When a neutral V_Ti center (4-fold site) in rhombohedral Ti8C5 (space group #166) (26-atom supercell) is calculated with r2SCAN meta-GGA, the density of states within about 0.4 eV of the Fermi level is 0.560 states/eV per atom.
When CoSi (P213) is measured, the work function is 4.87 eV (polycrystal). We ran rSCAN on the (001) surface of B20 CoSi (space group P213) (8.8 Å film) and found that its work function is 4.6 eV.
When the (010) facet of orthorhombic AuCuSn2 (space group #44) (10.7 Å thin film) is calculated with DFT-LDA, the density of states within about 0.2 eV of the Fermi level is 0.469 states/eV per atom.
We ran optB88-vdW on monoclinic SnSi4GeC4 (space group #8) and found that its density of states within about 0.4 eV of the Fermi level is 0.095 states/eV per atom and its energy of mixing from SnSi4Ge5 and SnSi4C5 in the Cm structure is 213.2 meV/atom.
When cubic PdAu7 (space group #225) is calculated with EAM (force field), the shear modulus (Hill average) is 30.49 GPa, the Young's modulus (Hill average) is 86.32 GPa, the elastic constant C11 is 192.4 GPa, the elastic constant C12 is 159.9 GPa, the elastic constant C44 is 46.42 GPa and the highest zone-centre vibration of the computed cell is 140.5 cm⁻¹.
We ran DFT (PBEsol) on the (010) facet of orthorhombic Pt2GeSi (space group #26) (6.0 Å thin film) and found that its surface energy is 1.9 J/m².
We ran DFT (PBE) on a Cl_O center (3-fold site) in rhombohedral MgPbSn2O6 (space group #146) (site fraction 1/18) and found that its computed widest gap near the Fermi level is 1.486 eV and its computed gap between filled and empty levels is 0.000 eV.
We ran HSE06@PBE on the (010) surface of In4AlP3As2 (space group Cm) (4.2 Å film) and found that its electron affinity is 3.4 eV.